crystal  space group  method  result
rhombohedral Sr2RhCu  R3m, rhombohedral  r2SCAN+rVV10  average Bader charge of Sr 0.95 e; average Bader charge of Rh -1.34 e; average Bader charge of Cu -0.55 e
orthorhombic NiVSe3  Ama2, orthorhombic  r2SCAN+rVV10  average Bader charge of Ni 0.32 e; average Bader charge of V 1.38 e; average Bader charge of Se -0.57 e
orthorhombic LiHgBr3  Cmc2_1, orthorhombic  r2SCAN+rVV10  average Bader charge of Li 0.91 e; average Bader charge of Hg 0.70 e; average Bader charge of Br -0.54 e
VPd6Ag  P4/mmm  r2SCAN  average Bader charge of V 1.32 e; average Bader charge of Pd -0.24 e; average Bader charge of Ag 0.12 e